DFT results

Ag2Al2S2TeSe (space group P1); HSE06; calculated band gap: 2.5 eV